Computed values

Within HSE06, CrPSe4 (space group C2/m) is found to have a computed band gap of 1.27 eV.

The 193Ir nuclear gamma resonance (NGR) spectrum of tetragonal Y<sub>2</sub>Ir<sub>4</sub>Ga<sub>3</sub>Al (space group P-4m2, #115) was studied in r²SCAN, where its mean isomer shift against Ir metal equals 0.61 mm/s.